{"formula": "Ta6WMo5", "sg": "Immm, no. 71", "xc": "r2SCAN+rVV10", "D(E) averaged from about 0.4 eV below to about 0.4 eV above E_F [states/eV per atom]": 0.734}
{"formula": "LiAlTi2O6", "sg": "Pmm2, no. 25", "xc": "SevenNet-l3i5 (machine-learned potential)", "remark": "doubtful: it relaxed to a cell whose proportions differ from the given one's by over 8%", "wavenumber of the lowest-lying optical phonon at the Brillouin zone centre (negative if imaginary) [cm⁻¹]": -115.7}
{"formula": "LiFePb2O6", "sg": "I4/m, no. 87", "xc": "rMS-RPBEl", "remark": "doubtful: it includes the strain energy of another functional's geometry", "ΔE_f [eV atom⁻¹]": -0.90}
{"formula": "Pd4Cu2InGa", "sg": "I4/mmm, no. 139", "xc": "DFT (PBEsol)", "ΔE_f [eV atom⁻¹]": -0.44}
{"formula": "V2Se3SH2", "sg": "Cm", "xc": "rev-vdW-DF2", "ΔE_f [eV atom⁻¹]": -0.61}
{"formula": "CdIn2SiO6", "sg": "R3, no. 146", "case": "uniaxial [0001] strain of +1.5%", "xc": "rMS-RPBEl", "remark": "doubtful", "hole effective mass (harmonic mean over directions) [m_e]": 2.435}
{"formula": "ZrTiNbSb", "sg": "I4/mmm", "xc": "WC", "D(E) averaged from about 0.2 eV below to about 0.2 eV above E_F [states/eV per atom]": 0.720}
{"formula": "Au2Cu3", "sg": "R-3m", "case": "on the lattice of Au2Ag3", "xc": "DFT (PBEsol)", "computed band gap [eV]": 0.00}
{"formula": "Cu6Sn", "sg": "R-3m, no. 166", "case": "(10-10) biaxial strain, ε = +2.25%", "xc": "r2SCAN+D3(BJ)", "D(E) averaged from about 0.2 eV below to about 0.2 eV above E_F [states/eV per atom]": 0.284}
{"formula": "Cs3TaO2S2", "sg": "Imm2, no. 44", "xc": "DFT (PBEsol)", "ρ [g cm⁻³]": 3.943, "avg. NN distance r_NN [Å]": 2.406, "lattice constant a [Å]": 6.629, "b lattice parameter [Å]": 10.86, "c-axis length [Å]": 7.903, "mean distance between the tantalum site and the 2 closest atoms [Å]": 1.820}
{"formula": "Ta2Pt3", "sg": "Immm, no. 71", "xc": "DFT (PBEsol)", "average volume per atom [Å³/atom]": 15.8}
{"formula": "In3Bi3Se7S", "sg": "R3m, no. 160", "xc": "HSE06 hybrid DFT", "D(E) averaged from about 0.4 eV below to about 0.4 eV above E_F [states/eV per atom]": 0.211}